Computed values

Q: What does HSE03 give for the TlSrO2Br(010) surface (P21/m) (t_film = 6.5 Å)?
A: The calculated band gap is 3.24 eV.

Q: What does r2SCAN meta-GGA give for a free-standing 2D crystal of PtOF2 (Pca21) (1L)?
A: The calculated band gap is 1.08 eV.

Q: What does HSEsol+SOC give for AuSbTe (C2/m)?
A: The calculated band gap is 0.00 eV.

Q: What does GAM give for the Ta2Se3(110) surface (P21/m) (t_film = 8.9 Å) (remark: doubtful: the gap is so narrow that the bands may be crossed or inverted)?
A: The calculated band gap is 0.09 eV.

Q: What does HISS+SOC give for the SnIn2Rh2(10-10) surface (P-3m1) (t_film = 11.5 Å)?
A: The calculated band gap is 0.00 eV.

Task: estimate the HSE12s+SOC result for the ordered Ta0.5Nb0.5C(11-20) surface (R3m) (t_film = 4.6 Å).
Answer: calculated band gap 0.00 eV

Task: estimate the r2SCAN+SOC result for the (0001) surface of Au2Sb (P63/mmc) (12.8 Å film).
Answer: calculated band gap 0.00 eV

Q: What does HSE06+D3 give for ScSbSeTe2 (C2/m)?
A: The calculated band gap is 1.30 eV.